Simulation summary

We ran PBEsol on Co4Ni3 (Immm) and found that its density of states N(E) averaged over approximately E$_{F}$ ± 0.2 eV is 1.056 states/eV per atom, its spin polarisation of the electronic states near the Fermi level is -71.15 % and its largest on-site spin moment is 1.705 Bohr magnetons.

We ran EV93 on the (010) surface of Nb4W3 (Cm) (8.0 Å film) and found that its density of states N(E) averaged over approximately E$_{F}$ ± 0.2 eV is 0.996 states/eV per atom.